Task: estimate the r2SCAN result for BaS₂Zn (P3₁21).
Answer: K0 48 GPa

Task: estimate the the study of a defect in DD-RSH-CAM (with r2SCAN's lattice and size correction) result for Hᵢ in Ca₄S₃Se₂Sn (R3̄m).
Answer: donor level below the CBM (DD-RSH-CAM) 1.45 eV, acceptor charge transition level (CTL) of the defect above EV in DD-RSH-CAM 1.09 eV, distance of the deepest charge transition level from the closer band edge, calculated with DD-RSH-CAM 1.09 eV and DD-RSH-CAM formation energy of H_i⁺ at the VBM referenced to H₂ gas 0.92 eV

Task: estimate the r2SCAN+rVV10 result for BiLu₄Sb₃ (Pm3̄m).
Answer: formation energy -1.14 eV/atom

Q: What does RPBE give for the (001) surface plane of Cu₃PdSb₂ (P4mm) (slab: large)?
A: The ΔE_S (RPBE) is 0.08 eV.

Task: estimate the PBEsol result for the (001) surface plane of AuTaW (P4/nmm).
Answer: E_vac − EF 5.11 eV

Task: estimate the r2SCAN result for CsAlW2O8 (Cmcm).
Answer: formation energy -2.53 eV/atom

Q: What does r2SCAN give for the (113) surface of VNiPt (Ama2)?
A: The specific surface energy is 2.42 J/m^2.

Task: estimate the r2SCAN result for the (001) surface plane of AgV₃Zn₂ (Cmme).
Answer: E_vac − EF 4.46 eV

Q: What does r2SCAN+rVV10 give for BiInTa₈ (I4mm)?
A: The average surface energy of the equilibrium crystal shape is 1.00 J/m^2, the fractional area of the dominant set of symmetry-equivalent faces on the Wulff polyhedron is 70 %, the flatness of the crystal's equilibrium form is 4.25, the elongation of the equilibrium morphology is 1 and the formation energy of a 5-nanometer particle is 0.275 eV/atom.

Task: estimate the r2SCAN result for Sc₂Si₂Zr (P4/mbm).
Answer: elastic shear modulus 70 GPa and elastic modulus 172 GPa

Task: estimate the r2SCAN result for Y2Si3O3N4 (P21).
Answer: magnetic moment per atom 0.00 μ_B/atom

Q: What does r2SCAN give for hexagonal Laves phase CaMg₂?
A: The magnetic moment per atom is 0.00 μ_B/atom.